Formula  Symmetry  System  Theory  Remark  Result
additional gallium atom in the amorphous Al2O3 matrix  -  charge state q = +3, lowest-energy site per supercell, averaged over supercells  r2SCAN  a learned potential made the glass  QTAIM charge of Ga 1.97 e; N↑ − N↓ 0 μB
amorphous In-Ga-Zn oxide (In:Ga:Zn = 2:1:1)  -  36 In atoms, defect-free, quenched sample 1  r2SCAN  not checked against measurements; a learned potential made the glass  mean initial-state ΔE_B(In 1s) for the 24 sites with In–O coordination number 5 (zero at the mean of all In sites) 0.01 eV; mean initial-state ΔE_B(In 1s) for the 11 sites with In–O coordination number 6 (zero at the mean of all In sites) -0.06 eV
CsCu4Se3  P4/mmm  r2SCAN lattice parameters and atomic positions  PBEsol + Boltzmann transport with a constant relaxation time  the same calculation in r2SCAN missed its lab check on Hall coefficients for a constant mean free path; so anisotropic that a polycrystal's value can lie far from the mean  ordinary R_H at 295 K (H ∥ a, low-field limit, negative if electron-like) 8.64 ×10⁻¹⁰ m³/C; normal Hall coefficient at 295 K in a weak magnetic field parallel to c (negative for n-type conduction) 3.66 ×10⁻¹⁰ m³/C; ordinary Hall effect (OHE) coefficient averaged over orientations at 295 K (weak field, negative for electrons) 6.98 ×10⁻¹⁰ m³/C
interstitial O in amorphous In-Ga oxide (In:Ga = 1:5)  -  at a site where it rests at charge 0 as a peroxide ion, with O bonded to Ga at 1.93 Å, Ga at 2.01 Å, and O bonded to Ga at 1.94 Å, Ga at 2.18 Å  HSE06  a learned potential made the glass; not checked against measurements, and a related check on crystals missed; a single hole may be bound too weakly; one site in one model  E_c − ε(-1/0) 0.91 eV; E_c − ε(-2/-1) 1.92 eV; ε(-1/0) − E_v 2.28 eV; ε(-2/-1) − E_v 1.27 eV
gas-phase reaction Si(OMe)3(hfac) → Si(OMe)3 + hfac  -  hfac: hexafluoroacetylacetonato  r2SCAN-D4//PBE0-D3(BJ)  not checked against measurements  ΔH_diss(298 K) of the bond 435.1 kJ mol⁻¹
a-SiO2 slab with 4.1 surface OH per nm²  -  HfCl4 adsorbed on a full inhibitor layer of tris(dimethylamino)(methyl)silane (bound by SiMe(NMe2)3 + H* → SiC5H15N2* + C2H7N; 1.4 per nm²), in-plane cell area 1.45 nm²  ωB97M-V//r2SCAN+rVV10  not checked against measurements; one patch of a glass that a learned potential made; the slab has a lower form  E_ads of the molecule (negative = bound) -0.95 eV
elementary step HCO* + * → CH* + O* on C54-TiSi2(111) with Si termination  -  -  r2SCAN+rVV10//rev-vdW-DF2  not checked against measurements  reaction energy with each species adsorbed separately -1.41 eV
SrTiO3 (perovskite, 4 f.u.) with 1 Ga-for-Ti and 1 Nb-for-Ti substitutions  -  zero-stress geometry in P4/m, lowest-energy atomic arrangement found, axes chosen so that a_pc ≤ b_pc ≤ c_pc  LDA  the same calculation in PBEsol on the r2SCAN+rVV10 structure missed its lab check  optical dielectric constant along the a axis 5.52; ε_∞ (E ∥ b) 5.52; high-frequency dielectric constant along c 5.57
amorphous In-Ga-Zn-O (In:Ga:Zn = 3:2:1)  -  O atom (bonded to 3 In; 3.89 Å from the defect) at interstitial H (charge +1; as a hydroxyl; nearest metals In at 2.4 Å, In at 2.6 Å, Ga at 2.6 Å, Ga at 2.6 Å and Zn at 2.7 Å)  r2SCAN  such values missed their lab check; a learned potential made the glass  C_Q(¹⁷O) 4.68 MHz; asymmetry parameter of the nuclear quadrupole interaction 0.27
Ru (0001), bare  -  (cyclopentadienyl)tris(dimethylamido)hafnium adsorbed on a full inhibitor layer of (dimethylamino)trimethylsilane (bound by SiMe3(NMe2) → SiC5H14N* + ½ H2; 1.9 per nm²), supercell area 1.57 nm², p_gas = 10 Pa  transition-state theory on rev-vdW-DF2//r2SCAN+rVV10  not checked against measurements; with estimated vibrations  log10 of the equilibrium site occupancy (fraction of sites) by the intact molecule at 250 °C, neglecting reactions -15.4
antipolar o-Hf0.5Zr0.5O2 (Pbca) containing 12.5% La and 6.25% Ti on a cation basis plus compensating V_O on 3.12% of the O sublattice  -  zero stress, one Hf13Zr13La4Ti2O62 special quasirandom structure (SQS)  HSE06 on r2SCAN+rVV10 geometries  not checked against measurements  energy relative to the polar o-phase (Pca2_1) -12.1 meV per formula unit
single N-for-O substitution in an amorphous oxide with cation composition In:Ga:Zn = 3:1:1  -  on a threefold O site with In neighbors at 2.03, 2.06 and 2.09 Å in the pristine host, Fermi energy at the conduction band edge, with respect to ½N2 and ½O2  r2SCAN  a learned potential made the glass; not checked against measurements, and a related check on crystals missed; one site in one model  formation energy in charge state +1 4.86 eV; formation energy in charge state -1 4.79 eV
amorphous In-Ga-Zn-O (In:Ga:Zn = 5:1:6)  -  O atom (bonded to 1 In and 2 Zn at 1.92 to 2.04 Å), pristine, quenched model 1  r2SCAN with semicore states  such values missed their lab check; a learned potential made the glass; the sign means little, as η is near 1  C_Q(¹⁷O) -2.34 MHz
dissociation of InHI into InI and H in the gas phase  -  -  r2SCAN-D4//ωB97X-D3(BJ)  not checked against measurements  energy required to break the bond at T = 0 K 1.00 eV
silicon  -  substitutional Mn (Mn_Si), charge -1, spin 2, about Cs symmetry, nucleus: Si with 4 Si at 2.33 to 2.36 Å, 3.87 Å from the atom with the most spin, mean of 2 alike  HSE06  may be spin-contaminated; the isotropic part lacks core polarization  A_iso(²⁹Si) -4.05 MHz; anisotropic ²⁹Si hyperfine constant b (A∥ = a + 2b) -0.37 MHz
Si0.5Ge0.5(100)-(2×1), with one Cl on each dimer atom, after replacing 6.5 Cl per nm² by F  -  1.23 nm² cell  r2SCAN+rVV10  a rebuilt layer, which a real surface needn't reach; one random arrangement of the alloy; this method missed its lab check on level shifts  vacuum-level shift ΔE_vac from the unmodified surface, with the slab-interior potential as reference -0.48 eV
bilayer of α-In2Se3 (fourfold side down) in AbBcA AcCbA stacking  -  stacking listed bottom to top, anions in uppercase  optB86b-vdW  not checked against measurements; rough, as the gap is nearly or fully closed; a layer's own planes slip at some shifts, so it may keep its form only by symmetry; sensitive to the choice of valence shells  energy relative to AbBcA BaAcB stacking 104.27 meV per unit cell; interlayer distance between facing atomic planes 3.779 angstrom
gaseous ZrCl(OMe)⁺  -  doublet, cation of: chloro(methoxo)zirconium  ωB97X-D3(BJ)  -  Zr–Cl distance 2.273 angstrom; Zr–O distance 1.825 angstrom; ∠Cl–Zr–O 110 deg
single tellurium atom adsorbed on a suspended GaTe monolayer  -  -  r2SCAN+rVV10  such values missed their lab check  ε(0/+1) − E_v -0.11 eV; E_c − ε(0/+1) 1.96 eV; (+1/0) charge transition level relative to the vacuum level -5.65 eV; ε(-1/0) − E_v 2.07 eV; E_c − ε(-1/0) -0.22 eV; (0/-1) charge transition level relative to the vacuum level -3.47 eV
a single Ir adatom at a B step (with a triangular microfacet), with Sb in every second site of its edge, of Ir(111)  -  -  transition-state theory on RPBE with r2SCAN+rVV10's prefactor  the same calculation in r2SCAN+rVV10 missed its lab check on barriers; the adatom is metastable, as it's lower once it enters or rearranges the surface; the added element's arrangement is assumed  step-edge diffusion hop rate per path along the lower side of the step at 25 °C 0.59 s⁻¹; step-edge diffusion hop rate per path along the lower side of the step at 100 °C 190 s⁻¹; step-edge diffusion hop rate per path along the lower side of the step at 250 °C 140000 s⁻¹; step-edge diffusion hop rate per path along the lower side of the step at 400 °C 5.6e+06 s⁻¹
yttrium- and gadolinium-doped Pca2_1 HfO2 with the two dopants on 3.12% and 3.12% of the cation sites respectively and 1.56% of the O sites vacant for charge compensation  -  zero stress, single Hf30YGdO63 SQS cell, homogeneous polarization switching with polar and spacer layers interchanged  r2SCAN+rVV10  -  mean anion–cation relative displacement 0.535 angstrom; average dynamical charge per anion along the switching path -1.94 e
clean RuAl(110) slab  -  S atom (in C4H4S; bonded to C, and to 2 Ru and Al of the surface) of reacted thiophene (rearranged), adsorbate coverage of 1.00 per nm²  r2SCAN on r2SCAN+rVV10 geometries  other products may be lower  ground-state Bader charge of S -0.42 e; Bader charge on S in the core-hole state, including the charge of the hole -0.41 e; adsorbate's uptake of Bader electrons in response to core ionisation (overstates the charge transfer) 0.95
cobalt  P63/mmc  freestanding (0001) thin film (t = 0.2 nm), 1-atom-thick layer  r2SCAN on rescaled PBEsol geometries  this method missed its lab check on elements' work functions  workfunction ϕ 4.42 eV
ZnO (P63mc) with H on 6.25% of the O sites (2.6×10²¹ cm⁻³)  -  periodic array of neutral dopants, at the undoped r2SCAN lattice, site symmetry 3m, no spin-orbit coupling  r2SCAN  not checked against measurements; another form is close in energy, and other methods may prefer it  E_F − E_C (undoped host with the same number of electrons in jellium) 1.785 eV